crystal & symmetry & case & functional & remark & result \\
\hline
trigonal Al2 Ga1 Sb3 & P3m1 & neutral gallium-on-aluminum antisite (site 2 of 2), supercell size: 24 atoms & HSE06@PBE & - & computed largest energy gap near the Fermi level 1.074 eV; computed highest occupied to lowest unoccupied eigenvalue gap 1.074 eV \\
MnP-type palladium monosilicide(100) slab & - & 8.3 Å thin film & PBEsol & - & mean nearest-neighbor separation 2.403 Å; vertical distance between the film's topmost and bottommost nuclei 7.264 Å; min. internuclear distance 2.363 Å \\
rhombohedral Ge2 Sb1 V1(11-20) slab & R3m & 3.6 Å thin film & PBEsol & - & E$_{vac}$ − E$_{VBM}$ 4.77 eV \\
FeB-type titanium monosilicide(001) slab & Pnma & 4.9 Å thin film & LDA & - & surface energy 2.79 J/m² \\
hexagonal Cr1 N3 Sr3 & P6$_{3}$/m & iron replacing chromium, 1 of 4 replaced & PBEsol & - & substitution energy 1.15 eV \\
Co6Pd & C2/m & (100) surface, 3.9 Å film & PBEsol & - & mean nearest-neighbor separation 2.326 Å; vertical distance between the film's topmost and bottommost nuclei 3.064 Å; min. internuclear distance 2.278 Å \\
LiFeSSe & P3m1 & (11-20) surface, 3.5 Å film & r2SCAN & doubtful & E$_{vac}$ − E$_{F}$ 4.89 eV \\
tetragonal Bi$_{2}$O$_{2}$Se (bismuth oxyselenide) & I4/mmm & neutral hydrogen in an interstitial position, 25 atoms per supercell, pure elements as reference & PET-OMAD-S (machine-learned potential) & - & defect formation enthalpy ΔH$_{f}$ 0.62 eV \\
monoclinic ordered In$_{0.2}$Ga$_{0.4}$Al$_{0.4}$As$_{0.4}$P$_{0.6}$ & Cm & - & MACE-MPA-0 (machine-learned potential) & - & longitudinal wave velocity of the polycrystalline aggregate 5.703 km/s; transverse sound velocity v$_{t}$ of the polycrystalline aggregate 3.079 km/s; Debye characteristic temperature from elastic data 360.4 K \\
monoclinic ordered NiCl$_{1.5}$Br$_{0.5}$ & C2/m & freestanding sheet, layer count 1 & rev-vdW-DF2 & - & directional harmonic mean hole mass ⟨1/m$_{h}$*⟩⁻¹ 0.828 mₑ; max. atomic spin moment m$_{s}$ 1.425 Bohr magnetons \\
trigonal C1 N1 Ti1 W1 & P3m1 & zirconium replacing titanium, 25% Zr doping & PBEsol & doubtful & net μ$_{spin}$ per cell 0.057 Bohr magnetons \\
tetragonal C1 N1 Zr2 & P4/mmm & - & r2SCAN+SOC & - & N(E) within ~0.4 eV of E$_{F}$ 0.228 states/eV per atom \\
Pt1 Se3 Te1 Ti1 & - & freestanding sheet & PBE & - & computed VBM–CBM gap 0.00 eV \\
HfTiO4 & Pmc21 & neutral Hf vacancy, 24-atom cell & SCAN & - & net μ$_{spin}$ per cell 2 Bohr magnetons; max. atomic spin moment m$_{s}$ 0.861 Bohr magnetons \\
monoclinic LiCrO$_{2}$ (lithium chromium oxide) & C2/m & neutral chromium-on-lithium antisite, 32 atoms per supercell, pure elements as reference & PBE & - & defect formation enthalpy ΔH$_{f}$ 4.25 eV \\
monoclinic Re1 S4 Ta1 & Pm & - & optB86b-vdW & - & directional harmonic mean hole mass ⟨1/m$_{h}$*⟩⁻¹ 0.758 mₑ \\